Calculated properties

the gas-phase pre-insertion complex of SiHCl3 and SiH2 leading to SiH3SiCl3 (multiplicity: singlet) was studied in ωB97X-D3(BJ), where its S − S(separated reactants) at 298 K and 1 bar equals -131.2 J/(mol K), its additional inter-reactant Cl–Si bond distance equals 2.53 Å, its Mayer bond order (MBO) of the additional Cl–Si bond linking the reactants equals 0.37 and its Hirshfeld fragment charge (first reactant) equals 0.18 e.

the reactant complex of the gas-phase abstraction Ru(dmpd)2 + CH3 → Ru(CH3C(CH2)CHC(CH2)CH2)(dmpd) + CH4 (doublet; dmpd: 2,4-dimethylpentadienyl) was studied in ωB97X-D3(BJ), where its S − S(separated reactants) at 298 K and 1 bar equals -87.7 J/(mol K), its Hirshfeld fragment charge (first reactant) equals 0.01 e and its sum of atomic spin populations over the first reactant equals 0.02.

Within ωB97X-D3(BJ), the reactant complex of the gas-phase ligand exchange Si(CH3)3(N(CH3)2) + AlCl3 → SiCl(CH3)3 + Al(N(CH3)2)Cl2 (multiplicity: singlet) is found to have a S − S(separated reactants) at 298 K and 1 bar of -201.2 J/(mol K) and a Hirshfeld fragment charge (first reactant) of 0.33 e.

the reactant complex of the gas-phase reaction MoF6 + Si(NH2)(OSiH3)3 → Mo(NHSi(OSiH3)3)F5 + HF (singlet; second reactant: a molecular model of an amino group on oxide; surface modeled: silicon oxynitride) was studied in ωB97X-D3(BJ), where its S − S(separated reactants) at 298 K and 1 bar equals -200.1 J/(mol K) and its Hirshfeld fragment charge (first reactant) equals -0.16 e.

the exit-channel complex of the gas-phase WOF4 + Zn(C2H5)2 → WO(C2H5)F3 + Zn(C2H5)F ligand exchange (multiplicity: singlet) was studied in ωB97X-D3(BJ), where its S − S(separated reactants) at 298 K and 1 bar equals -162.7 J/(mol K), its additional inter-reactant F–Zn bond distance equals 2.07 Å, its Mayer bond order (MBO) of the additional F–Zn bond linking the reactants equals 0.28 and its Hirshfeld fragment charge (first reactant) equals -0.34 e.

the reactant complex (RC) of the silylation TaBr5(g) + Si2H6(g) → Ta(SiH3)Br4(g) + SiH3Br(g) (multiplicity: singlet) was studied in ωB97X-D3(BJ), where its S − S(separated reactants) at 298 K and 1 bar equals -149.3 J/(mol K), its additional inter-reactant Ta–H bond distance equals 2.07 Å, its Mayer bond order (MBO) of the additional Ta–H bond linking the reactants equals 0.24 and its Hirshfeld fragment charge (first reactant) equals -0.04 e.

Within ωB97X-D3(BJ), the product complex of the gas-phase ligand exchange Rh(cod)Cp + AlH3 → RhH(cod) + AlH2Cp (singlet; cod: 1,5-cyclooctadiene) is found to have a S − S(separated reactants) at 298 K and 1 bar of -144.0 J/(mol K), an additional inter-reactant Rh–Al bond distance of 2.43 Å, a Mayer bond order (MBO) of the additional Rh–Al bond linking the reactants of 0.54, an additional inter-reactant Rh–H bond distance of 1.68 Å, a Mayer bond order (MBO) of the additional Rh–H bond linking the reactants of 0.46 and a Hirshfeld fragment charge (first reactant) of 0.05 e.

the prereaction complex for the ligand exchange HfCl4(g) + SiH(CH3)3(g) → HfHCl3(g) + SiCl(CH3)3(g) (multiplicity: singlet) was studied in ωB97X-D3(BJ), where its S − S(separated reactants) at 298 K and 1 bar equals -141.3 J/(mol K) and its Hirshfeld fragment charge (first reactant) equals -0.12 e.

the prereaction complex for the ligand exchange SiH(CH3)3(g) + BH3(g) → SiH2(CH3)2(g) + BH2CH3(g) (multiplicity: singlet) was studied in ωB97X-D3(BJ), where its S − S(separated reactants) at 298 K and 1 bar equals -132.8 J/(mol K), its additional inter-reactant Si–B bond distance equals 2.23 Å, its Mayer bond order (MBO) of the additional Si–B bond linking the reactants equals 0.33, its additional inter-reactant H–B bond distance equals 1.28 Å, its Mayer bond order (MBO) of the additional H–B bond linking the reactants equals 0.45 and its Hirshfeld fragment charge (first reactant) equals 0.25 e.

the post-reaction complex of the abstraction RhF6 + CH3 → RhF5 + CH3F in the gas phase (spin multiplicity 3) was studied in ωB97X-D3(BJ), where its S − S(separated reactants) at 298 K and 1 bar equals -110.9 J/(mol K), its Hirshfeld fragment charge (first reactant) equals -0.27 e and its sum of atomic spin populations over the first reactant equals 2.00.

Within ωB97X-D3(BJ), the exit-channel complex of the gas-phase BCl3 + Al(CH3)3 → BCl2CH3 + Al(CH3)2Cl ligand exchange (multiplicity: singlet) is found to have a S − S(separated reactants) at 298 K and 1 bar of -170.6 J/(mol K), an additional inter-reactant Cl–Al bond distance of 2.30 Å, a Mayer bond order (MBO) of the additional Cl–Al bond linking the reactants of 0.62 and a Hirshfeld fragment charge (first reactant) of -0.04 e.

Within ωB97X-D3(BJ), the product complex of the gas-phase reaction Si(CH3)3(NHSi(CH3)3) + Si(NH2)(OSiH3)3 → Si(CH3)3(NHSi(OSiH3)3) + Si(CH3)3(NH2) (singlet; second reactant: a molecular model of an amino group on oxide; surface modeled: silicon oxynitride) is found to have a S − S(separated reactants) at 298 K and 1 bar of -193.6 J/(mol K) and a Hirshfeld fragment charge (first reactant) of 0.13 e.

Within ωB97X-D3(BJ), the product complex of the gas-phase ligand exchange RhCl(CO)2 + SiH2Cl2 → RhH(CO)2 + SiHCl3 (singlet) is found to have a S − S(separated reactants) at 298 K and 1 bar of -175.7 J/(mol K), an additional inter-reactant Rh–Si bond distance of 2.29 Å, a Mayer bond order (MBO) of the additional Rh–Si bond linking the reactants of 0.90, an additional inter-reactant Rh–H bond distance of 1.66 Å, a Mayer bond order (MBO) of the additional Rh–H bond linking the reactants of 0.56 and a Hirshfeld fragment charge (first reactant) of 0.16 e.

the reactant complex of the gas-phase protolysis Al(CH3CH(CH3)O)(CH3)2 + N2H4 → Al(NH2NH)(CH3)2 + CH3CH(CH3)OH (multiplicity: singlet) was studied in ωB97X-D3(BJ), where its S − S(separated reactants) at 298 K and 1 bar equals -184.9 J/(mol K) and its Hirshfeld fragment charge (first reactant) equals -0.27 e.

the product complex of the gas-phase abstraction SiH3N(CH3)2 + O → SiH2N(CH3)2 + OH (triplet) was studied in ωB97X-D3(BJ), where its S − S(separated reactants) at 298 K and 1 bar equals -105.1 J/(mol K), its Hirshfeld fragment charge (first reactant) equals 0.21 e and its sum of atomic spin populations over the first reactant equals 1.03.

Within ωB97X-D3(BJ), the reactant complex of the gas-phase abstraction MoHCp(CO)3 + H → MoCp(CO)3 + H2 (calculated as a doublet) is found to have a S − S(separated reactants) at 298 K and 1 bar of -59.8 J/(mol K), a Hirshfeld fragment charge (first reactant) of -0.02 e and a sum of atomic spin populations over the first reactant of 0.03.

Within ωB97X-D3(BJ), the product complex of the gas-phase ligand exchange In(CH3)3 + AlI3 → In(CH3)2I + Al(CH3)I2 (singlet) is found to have a S − S(separated reactants) at 298 K and 1 bar of -181.0 J/(mol K), an additional inter-reactant In–I bond distance of 2.85 Å, a Mayer bond order (MBO) of the additional In–I bond linking the reactants of 0.52 and a Hirshfeld fragment charge (first reactant) of 0.01 e.

the reactant complex of the gas-phase reaction Al(CH3CH(CH3)O)(CH3)2 + SiH3NHSiH3 → Al(CH3CH(CH3)O)(N(SiH3)2)(CH3) + CH4 (singlet; second reactant: a molecular model of an imide bridge; surface modeled: silicon nitride) was studied in ωB97X-D3(BJ), where its S − S(separated reactants) at 298 K and 1 bar equals -227.2 J/(mol K), its additional inter-reactant O–Si bond distance equals 2.08 Å, its Mayer bond order (MBO) of the additional O–Si bond linking the reactants equals 0.41 and its Hirshfeld fragment charge (first reactant) equals -0.05 e.

Within ωB97X-D3(BJ), the product complex of the gas-phase reaction Hf(CH3)2Cp2 + SiF(OSiH3)3 → Hf(CH3)Cp2F + Si(CH3)(OSiH3)3 (singlet; second reactant: a molecular model of a fluoride; surface modeled: silica) is found to have a S − S(separated reactants) at 298 K and 1 bar of -189.6 J/(mol K) and a Hirshfeld fragment charge (first reactant) of 0.28 e.

Within ωB97X-D3(BJ), an intermediate in the gas-phase exchange of ligands between TiF4 and BH3 to give TiHF3 and BH2F (singlet, both breaking and forming bonds present) is found to have a S − S(separated reactants) at 298 K and 1 bar of -133.4 J/(mol K), an additional inter-reactant Ti–B bond distance of 2.22 Å, a Mayer bond order (MBO) of the additional Ti–B bond linking the reactants of 0.38, an additional inter-reactant Ti–H bond distance of 2.04 Å, a Mayer bond order (MBO) of the additional Ti–H bond linking the reactants of 0.23 and a Hirshfeld fragment charge (first reactant) of 0.03 e.

the product complex of the gas-phase ligand exchange Cu(P(CH3)3)(acac) + AlH3 → CuH(P(CH3)3) + AlH2(acac) (singlet; acac: acetylacetonate) was studied in ωB97X-D3(BJ), where its S − S(separated reactants) at 298 K and 1 bar equals -157.1 J/(mol K), its additional inter-reactant Cu–Al bond distance equals 2.40 Å, its Mayer bond order (MBO) of the additional Cu–Al bond linking the reactants equals 0.41, its additional inter-reactant Cu–H bond distance equals 1.66 Å, its Mayer bond order (MBO) of the additional Cu–H bond linking the reactants equals 0.39 and its Hirshfeld fragment charge (first reactant) equals 0.30 e.

Within ωB97X-D3(BJ), the reactant complex (RC) of the silylation CuI(g) + Si2H6(g) → Cu(SiH3)(g) + SiH3I(g) (multiplicity: singlet) is found to have a S − S(separated reactants) at 298 K and 1 bar of -132.1 J/(mol K), an additional inter-reactant Cu–H bond distance of 1.63 Å, a Mayer bond order (MBO) of the additional Cu–H bond linking the reactants of 0.36 and a Hirshfeld fragment charge (first reactant) of -0.08 e.

Within ωB97X-D3(BJ), the MoCl5···H2O2 precursor complex on the gas-phase protolysis pathway to Mo(OOH)Cl4 + HCl (calculated as a doublet) is found to have a S − S(separated reactants) at 298 K and 1 bar of -162.6 J/(mol K), a Hirshfeld fragment charge (first reactant) of -0.10 e and a sum of atomic spin populations over the first reactant of 1.00.

the product complex of the gas-phase protolysis Ni(CH2CHCH2)Cp + CH3OH → Ni(CH3O)Cp + CH3CHCH2 (multiplicity: singlet) was studied in ωB97X-D3(BJ), where its S − S(separated reactants) at 298 K and 1 bar equals -161.2 J/(mol K) and its Hirshfeld fragment charge (first reactant) equals 0.24 e.